non-crystalline InGaZnO4, Zn atom (bonded to 4 O and 1 H; to 5 O without the defect; 1.93 Å from the defect) at an O vacancy holding one H (charge -1; as H on metal; the missing O was bonded to 2 In and 2 Zn; nearest metals In at 2.0 Å, Zn at 2.0 Å, In at 2.5 Å, Zn at 2.8 Å and Ga at 3.6 Å)
functional: LAK on r2SCAN geometries
remark: such values missed their lab check; a learned potential made the glass; it may ionize in a larger cell; metals trap two of the electrons, and in HSE06 such forms are almost never as stable as charge +1; the sign means little, as η is near 1
QCC C_Q for Zn-67: 22.7 MHz

amorphous In-Zn oxide (In:Zn = 1:5), Zn atom (bonded to 4 O at 1.93 to 2.02 Å), defect-free, quenched sample 2
functional: DFT (r2SCAN)
remark: such values missed their lab check; a learned potential made the glass
QCC C_Q for Zn-67: -19.1 MHz
ηQ: 0.86

amorphous Ga-Zn oxide (Ga:Zn = 1:2), Zn atom (bonded to 4 O; 2.50 Å from the defect) at interstitial H (charge +1; as a hydroxyl; nearest metals Ga at 2.4 Å, Zn at 2.5 Å, Zn at 2.5 Å, Zn at 2.6 Å and Zn at 2.8 Å)
functional: LAK on r2SCAN geometries
remark: such values missed their lab check; a learned potential made the glass; includes a lasting rearrangement of the glass
QCC C_Q for Zn-67: -5.3 MHz

a-In–Ga–Zn–O with cation ratio In:Ga:Zn = 5:1:6, Zn atom (bonded to 4 O; 2.55 Å from the defect) at interstitial H (charge +1; as a hydroxyl; nearest metals Zn at 2.4 Å, Zn at 2.6 Å, In at 2.7 Å, In at 2.9 Å and Zn at 3.0 Å)
functional: HSE06 on r2SCAN geometries
remark: such values missed their lab check; a learned potential made the glass
QCC C_Q for Zn-67: -25.7 MHz